gas-phase dissociation Si(NH2)(NMe2)⁺ → Si(NMe2) + NH2⁺
functional: ωB97M-V//ωB97X-D3(BJ)
remark: not checked against measurements
dissociation energy at 0 K: 7.42 eV

gas-phase dissociation MoO2Cl2(SMe2)⁺ (rearranged) → MoO2Cl2 + Me2S⁺
functional: ωB97M-V//ωB97X-D3(BJ)
remark: not checked against measurements
dissociation energy at 0 K: 0.84 eV

gas-phase reaction GaCl<sub>2</sub>(NH<sub>2</sub>)⁻ → GaCl<sub>2</sub> + NH<sub>2</sub>⁻
functional: ωB97M-V//ωB97X-D3(BJ)
remark: not checked against measurements
dissociation energy at 0 K: 4.14 eV

the gas-phase dissociation SbH2(OEt)⁺ → SbH2 + OEt⁺ (rearranged)
functional: ωB97M-V//ωB97X-D3(BJ)
remark: not checked against measurements
dissociation energy at 0 K: 0.04 eV

gas-phase dissociation AlBr3(NCMe)⁺ → AlBr3 + MeCN⁺, NCMe: acetonitrile
functional: ωB97M-V//ωB97X-D3(BJ)
remark: not checked against measurements
dissociation energy at 0 K: 3.93 eV

gas-phase reaction NbI<sub>4</sub>⁻ → NbI<sub>3</sub>⁻ + I
functional: ωB97M-V//ωB97X-D3(BJ)
remark: not checked against measurements; unsure, as CCSD(T) disagrees
dissociation energy at 0 K: 3.10 eV

the gas-phase dissociation MoO(OH)2⁻ → MoO(OH) + OH⁻
functional: ωB97M-V//ωB97X-D3(BJ)
remark: not checked against measurements
dissociation energy at 0 K: 3.97 eV

CF<sub>3</sub>CF<sub>2</sub>CFCF<sub>2</sub>CF<sub>3</sub> + F⁺ dissociation channel of isolated C<sub>5</sub>F<sub>12</sub>⁺, parent molecule: perfluoropentane
functional: ωB97M-V//ωB97X-D3(BJ)
remark: not checked against measurements
dissociation energy at 0 K: 10.44 eV